Computed values

Formula & Symmetry & Functional & Remark & E_form [eV per atom] \\
\hline
tetragonal Al3BP4 & P-4m2, #115 & r²SCAN & - & -0.5 \\
cubic PdRuAs & F-43m, #216 & r²SCAN+rVV10 & - & -0.2 \\
triclinic VZnAgSO3 & P1, #1 & LDA & doubtful: it includes the strain energy of another functional's geometry & -1.6 \\
TaW3Mo4 & Pmmm & r²SCAN+SOC & - & -0.1 \\
cubic Mg6GeO8 & Fm-3m, #225 & GGA-PBEsol & - & -2.6 \\
orthorhombic PtSiS & Pca21, #29 & HSE & doubtful: it includes the strain energy of another functional's geometry & -0.9 \\
tetragonal KCs2OI & P4/mmm, #123 & GGA-PBEsol & - & -1.3 \\
tetragonal InCu2BSe4 & I-4, #82 & r²SCAN+SOC & - & -0.3 \\
cubic AlAuTi & F-43m, #216 & HSE & doubtful: it includes the strain energy of another functional's geometry & -0.5 \\
CdHgTeSe & Cm & PET-MAD-S 1.6 (machine-learned potential) & - & -0.5 \\
MgSc2GeN4 & I-42m & RPA@r²SCAN & - & -1.1 \\
TaFeIr2 & I-4m2 & r²SCAN+rVV10 & not the ground state; doubtful: it includes the strain energy of another functional's geometry & -0.4 \\
Mg4TiAg & P4/mmm & PET-MAD-S 1.6 (machine-learned potential) & - & 0.0 \\
α-ThSi2-type LaGe2 & - & LDA & - & -0.7 \\
trigonal PbAlO3 & P-31m, #162 & SCAN & doubtful: it includes the strain energy of another functional's geometry & -2.1 \\
cubic ZnNiRuTa & F-43m, #216 & RPA@r²SCAN & - & -0.3 \\
tetragonal Eu4Sb2O & I4/mmm, #139 & GGA-PBEsol & - & -1.7 \\
tetragonal PtTa7 & I4/mmm, #139 & HSE & - & -0.2 \\
cubic AuGeSb & P213, #198 & GGA-PBEsol & - & -0.1 \\
monoclinic GaBr2I & C2/m, #12 & rev-vdW-DF2 & - & -0.6 \\
orthorhombic Ag2AcBS4 & I222, #23 & AM05 & doubtful: it includes the strain energy of another functional's geometry & -0.8 \\
tetragonal In2PdAgAu2 & P-4m2, #115 & r²SCAN & - & -0.2 \\
Mg4HgSTe4 & R3m & HSE & - & -0.9 \\
orthorhombic Al4CuRu3 & Pmmm, #47 & BLYP & doubtful: it includes the strain energy of another functional's geometry & -0.6 \\
thortveitite-type In2Si2O7 & - & GGA-PBEsol & - & -2.3 \\
Rb3AgTe & P63/m & SOGGA & - & -0.4 \\
ZrAuAg & I4mm & PET-OMAD-S (machine-learned potential) & - & -0.4 \\
rhombohedral Y3Si2 & R-3m, #166 & r²SCAN+D3(BJ) & - & -0.4 \\
V4C2PS & P-6m2 & GGA-PBEsol & - & -0.8 \\
Ta3NbCo4Si4 & P-43m & GGA-PBEsol & - & -0.7 \\
rhombohedral CuCs5SbAs & R3m, #160 & PET-MAD-S 1.6 (machine-learned potential) & - & -0.5 \\
triclinic Ga3AlIn2P6 & P1, #1 & r²SCAN+D3(BJ) & doubtful: it includes the strain energy of another functional's geometry & -0.5 \\